According to r2SCAN molecular dynamics, the recoil ejection of Al from the surface of bare (111) face of Al (outermost Al atom (9 Al–Al bonds to the surface) given a recoil energy of 4.55 eV along the outward normal, 0.83 nm² cell, 0 K, single trajectory) has a gain in potential energy (at 9.26 fs) of 0.25 eV, a gain in potential energy (at 19.23 fs) of 0.71 eV, a gain in potential energy (at 28.04 fs) of 1.13 eV, a gain in potential energy (at 39.44 fs) of 1.70 eV, a gain in potential energy (at 52.13 fs) of 2.30 eV and a gain in potential energy (at 64.18 fs) of 2.82 eV. At the RPBE//rev-vdW-DF2 level, cyclo[CH(SiI2)CHCHCHCH]* → Cp* + SiI2* (* = adsorbed) on Si-terminated tetragonal MoSi2(112) (remark: not checked against measurements; the surface itself rearranges; a pose with a barely broken bond is lower) shows a reaction energy (each species adsorbed separately) of 0.20 eV. According to hybrid DFT (HSE06), the vacancy-cadmium pair (V_N–Cd_Ga) in GaN (total magnetic moment 0 μB for q = +2 and 1 μB for q = +1) (remark: one charge is never the lowest (negative U)) has a transition level above valence band (+2/+1) of 0.68 eV and a transition level below conduction band (+2/+1) of 2.54 eV. At the DFT (r2SCAN) level, an O atom (neighbours Ga at 1.90 Å (which has 4 O), Ga at 1.91 Å (3 O), Zn at 2.05 Å (4 O), Zn at 2.30 Å (5 O); 2.41 Å from the defect) at an O vacancy (charge +1; the missing O was bonded to 2 Ga and 1 Zn; nearest metals Ga at 1.6 Å, Ga at 1.8 Å, Zn at 2.5 Å, Ga at 3.0 Å and Zn at 3.3 Å) in amorphous GaZnO_x (Ga/Zn = 1/1) (remark: a learned potential made the glass; this form is never the stable one in HSE06) shows a net s spin on the atom (in its PAW sphere) of 0.008 electrons and a net p spin on the atom (in its PAW sphere) of 0.049 electrons. At the DFT (r2SCAN) level, H_i defect in amorphous In-Ga-Zn oxide, cation ratio In:Ga:Zn = 3:1:1 (charge +1, H bonded to an O whose neighbours are Zn at 2.11 Å, In at 2.26 Å, In at 2.28 Å, next O at 2.07 Å from the H) (remark: a learned potential made the glass; this method's wavenumbers just missed their lab check) shows a harmonic O-H stretch wavenumber of 3515 cm-1, a O-H bond length of 0.977 Å and a Bader charge of H of 0.60 e. At the dielectric-dependent range-separated hybrid r2SCAN level, Ga on Sn's site in free-standing monolayer 1T-SnS2 (remark: the defect holds the carrier little better than the perfect sheet does; the same atoms are lower as another defect; such values missed their lab check) shows a transition level above valence band (+2/+1) of -0.05 eV, a transition level below conduction band (+2/+1) of 3.64 eV and a transition level relative to the vacuum level (+2/+1) of -8.08 eV. At the r2SCAN+rVV10 level, initially bare Pd(110), after adsorbing 2.3 Cl per nm² (0.86 nm² cell) (remark: its electronic state is in doubt; r2SCAN+rVV10's magnetism here may be an artefact) shows a mean Bader charge before the modification (surface Pd bonded to 1 Cl of the added atoms) of -0.02 e, a mean Bader charge after the modification (surface Pd bonded to 1 Cl of the added atoms) of 0.12 e, a mean length of the intact back bonds to Pd before the modification (surface Pd bonded to 1 Cl of the added atoms) of 2.707 Å and a mean length of the intact back bonds to Pd after the modification (surface Pd bonded to 1 Cl of the added atoms) of 2.741 Å. According to r2SCAN ΔSCF on r2SCAN+rVV10 geometries, a surface Si atom (bonded to H, 3 Co and 3 Si, and to Si of the adsorbate; 0.1 Å below the adsorbate-free surface's top heavy atom) beside reacted Si2H6 (split into SiH3 (on Co) and SiH3 (on Co and Si)) on clean CoSi2(111) surface with Si–Co–Si trilayer termination (θ = 0.91 nm⁻²) (remark: its lab check passed, but had no case like this; other products may be lower) has a core-level Si 2p3/2 binding energy (from the Fermi level, calibrated to one measured line) of 99.43 eV, a core-level Si 2p3/2 binding-energy shift (relative to the substrate's own line) of 0.04 eV, an initial-state part of the Si 2p3/2 shift (relative to the substrate's own line) of 0.02 eV and a final-state (screening) part of the Si 2p3/2 shift (relative to the substrate's own line) of 0.02 eV. According to DFT (PBEsol), Hf0.75Zr0.25O2:La (Pca2₁, 12.5% cation-site substitution, 3.12% of O sites vacant for charge balance) (no applied stress, one SQS realization with cell contents Hf21Zr7La4O62) has a mean static permittivity (at fixed strain) of 26.7, a static permittivity along the long axis a (at fixed strain) of 23.5, a static permittivity along b (at fixed strain) of 26.3 and a static permittivity along the polar axis c (at fixed strain) of 30.3. According to DFT (PBEsol), O transport along the (10-12)/[1-210] symmetric tilt grain boundary in hexagonal close-packed Ru (remark: the same calculation in r2SCAN missed its lab check) has an energy of the substitutional O above the most stable state of O there of 0.49 eV and an energy of the interstitial O above the most stable state of O there of 0.00 eV. At the HSE06 on r2SCAN geometries level, an O atom (bonded to 4 In at 2.08 to 2.54 Å) in glassy In2O3 (defect-free, melt-quenched sample 1) (remark: such values missed their lab check; a learned potential made the glass) shows a quadrupole coupling C_Q of ¹⁷O of -2.93 MHz. According to DFT (r2SCAN), interstitial F at the coincidence interface of C54 TiSi2(001) with bcc Ta(110) (most stable site, one solute atom per 1.18 nm², matched at 6:15 surface cells, rotated by 10.7°, Ta strained by 1.6% and 0.2%, with a the shortest axis and c the longest) (remark: an idealized interface, with no sites tried inside the Ta) has a shortest F-Ti distance from the solute of 2.02 Å, a shortest F-Ta distance from the solute of 2.32 Å, a shortest F-Si distance from the solute of 2.47 Å, a Bader charge of the F solute of -0.86 e and a Voronoi volume of the F solute of 12.4 Å³. According to ωB97M-V//ωB97X-D3(BJ), gaseous Hf(MeCp)Me⁻ (doublet, anion of: methyl(methylcyclopentadienyl)hafnium) has an electronic energy of the quartet relative to the doublet of 0.62 eV. According to r2SCAN+rVV10, the reaction Si-O + HF → Si-F + H-O of one molecule with one Si-O bond in phosphosilicate glass with one P to eight Si (modelled as Si32P4O74) (at one 1.61 Å bond picked as typical, with the attacked Si bonded to 4 O, and the leaving O to 2 Si at an angle of 162° to the bond, with the molecule beside it, before it reacts) (remark: the glass is a bond-switching model) has a Bader charge of the attacked Si of 3.28 e, a Bader charge of the leaving O of -1.64 e, a Bader charge of the molecule's F of -0.80 e and a Bader charge of the transferred H of 0.76 e. At the RPBE//r2SCAN+rVV10 level, the reaction Hf* + 4 F* + H2(g) → Hf vacancy + HfHF3(g) + HF(g) at a top Hf atom (originally bonded to 6 F) on HfF4(100) surface (simulation cell with a 1.52 nm² cross-section parallel to the surface) (remark: r2SCAN+rVV10 missed its lab check on which materials etch) shows an overall reaction energy per atom removed of 2.79 eV. According to DFT (PBEsol), wurtzite Al0.75Sc0.25N with Y on 2.08% of the cation sites (stress-free, one quasi-random Al35Sc12YN48 cell) (remark: not checked against measurements) has a lattice constant a of 3.239 Å and a lattice constant c of 5.007 Å. According to DFT (r2SCAN), V_O defect in amorphous In-Ga-Zn oxide, In/Ga/Zn = 1/1/2 (remark: a learned potential made the glass; not checked against measurements; the RPA puts such levels lower in energy) has a standard deviation over samples of the transition level (+2/0, between each charge's most stable site) of 0.14 eV. At the B2GP-PLYP-D3(BJ)//ωB97X-D3(BJ) level, the gas-phase dissociative ionization e⁻ + GaMe2(StBu) → GaMe(StBu) + CH3⁺ + 2 e⁻ (remark: not checked against measurements) shows a thermochemical threshold energy at 0 K of 12.86 eV. According to rev-vdW-DF2//r2SCAN+rVV10, the reaction MoOCl4 → MoOCl3* + Cl* (opening one of the surface's Si-Si bonds) on Si(100)-(2×1), with one H on each dimer atom (1.18 nm² cell) (remark: r2SCAN+rVV10 missed its lab check on barriers; a higher saddle may lie on the way; a spin crossing wasn't calculated; from a constrained structure, not a true saddle; its electronic state is in doubt; the path was followed in a higher electronic state) has a transition-state energy (relative to the separated reactants) of -1.08 eV. At the r2SCAN ΔSCF on r2SCAN+rVV10 geometries level, a Zr atom (in C8H25N4Zr; bonded to 4 N, and to 2 O of the surface) of reacted Zr(NMe2)4 (turned into C8H25N4Zr (with H from the slab, on Hf and O)) on amorphous HfO2 with 6.7 OH groups/nm² (θ = 0.84 nm⁻²) (remark: its lab check passed, but had no case like this; one small patch, and a learned potential made the glass; its calibration, in a metal, may not carry over; other products may be lower; less sure for a transition metal in a compound) shows a core-level Zr 3d5/2 binding energy (from the vacuum level of the adsorbate-free surface, calibrated to one measured line) of 185.84 eV. At the DFT (PBEsol) level, a single Sb adatom on the Cu(111) surface (remark: the same calculation in r2SCAN+rVV10 missed its lab check on barriers) shows a hopping diffusion barrier in the easiest direction of 0.037 eV. At the scalar-relativistic ωB97M-V level, the isolated neutral H–Pb diatomic system (different orbitals for different spins, lowest state found) (remark: unlike r2SCAN's) shows a net number of unpaired spins (0.8 Å apart) of 1. At the ωB97M-V//ωB97X-D3(BJ) level, the gas-phase abstraction pathway from GeCl2 + H to GeCl + HCl shows a Eckart tunneling factor at the highest transition state (100 °C) of 1, a Eckart tunneling factor at the highest transition state (200 °C) of 1, a Eckart tunneling factor at the highest transition state (300 °C) of 1 and a Eckart tunneling factor at the highest transition state (400 °C) of 1. According to DFT (r2SCAN), the Zr adatom on Al-terminated D023 Al3Zr(112) (bulk-truncated surface, most stable termination) (remark: not checked against measurements; may include the magnetism of the slab's underside; uses lower magnetic states in which it wasn't relaxed) has an effective formation energy (against the bulk, stoichiometric crystal at 300 °C) of 1.70 eV. According to PBE0-D3(BJ)//ωB97X-D3(BJ), the gas-phase dissociative electron attachment e⁻ + P2H4 → PH2⁻ + PH2 (parent molecule: diphosphane) (remark: not checked against measurements) has a thermochemical threshold energy at 0 K of 1.27 eV. According to harmonic transition-state theory on r2SCAN+rVV10//rev-vdW-DF2, the reaction SiICH2CHCH2* → CH2CHCH2* + SiI* on Ni/Si-terminated NiSi(111) (remark: the same calculation in rev-vdW-DF2 missed its lab check on barriers; the surface itself rearranges) has a log10 of the forward rate constant in s⁻¹ (200 °C) of 2.5, a log10 of the forward rate constant in s⁻¹ (300 °C) of 4.5 and a log10 of the forward rate constant in s⁻¹ (400 °C) of 5.9. According to r2SCAN+rVV10, gadolinium-doped wurtzite GaN (8.33% of cation sites) ((0001) film, +1% biaxial strain, one Ga44Gd4N48 SQS, single-domain) (remark: this method missed its lab check) has a piezoelectric constant d33,f of a clamped film (along its normal) of 3.74 pm/V. At the DFT (r2SCAN) level, a Si dangling bond (backed by three Si, a centre of the Pb family) near the interface of Si4O5N2/Si(001) (0.9 Å into Si from interface 1, EF = E_VBM(Si), H2 molecule reference) (remark: one site in one model; not checked against measurements) shows a formation energy from the H-passivated site (charge 0) of 0.87 eV and a formation energy from the H-passivated site (charge -1) of 1.70 eV. According to CCSD(T)//ωB97X-D3(BJ), gaseous In(OH) (name: hydroxoindium) (remark: not checked against measurements) has a vertical ionization energy of 9.24 eV and an adiabatic ionization energy of 9.17 eV. According to r2SCAN+rVV10, the etch step (*O)3Si(CH3) + HF(g) → (*O)3SiF + CH4(g) (HF replacing CH3) on hydroxylated (101) face of α-cristobalite (SiO2) bearing 4.9 Q³ silanols per nm² (computational cell spanning 1.63 nm² in the surface plane) (remark: not checked against measurements) has an adsorption energy before reaction (negative if bound) of -0.63 eV, a reaction energy (from the separated reactants to the separated products) of -1.41 eV, a reaction energy (from the separated reactants to the separated products, at the best site found) of -1.51 eV, a reaction energy (from the separated reactants to the adsorbed products, before desorption) of -1.49 eV and a desorption energy of the gaseous product of 0.08 eV. According to r2SCAN+rVV10, bis(ethylcyclopentadienyl)ruthenium adsorbed on a full inhibitor layer of butylphosphonic acid (bound by BuPO3H2 → PC4H10O3* + ½ H2; 5.6 per nm²) on TiN(100) (clean surface) (cell footprint 1.78 nm²) (remark: its electronic state is in doubt) has a shortest distance from the molecule's H to an inhibitor's C of 2.75 Å, a height of the precursor's Ru above the undisturbed layer's top heavy atom of 4.0 Å and a net Bader charge of the adsorbed molecule of 0.00 e. According to DFT (r2SCAN), Mo [Im-3m] (in compression along [111], other stresses relaxed) has a strain energy (at 0.8% compressive strain) of 0.9 meV/atom, a strain energy (at 2% compressive strain) of 5.7 meV/atom, a strain energy (at 4% compressive strain) of 24.9 meV/atom, a strain energy (at 6% compressive strain) of 60.6 meV/atom, a strain energy (at 8% compressive strain) of 116.1 meV/atom and a strain energy (at 10% compressive strain) of 195.4 meV/atom.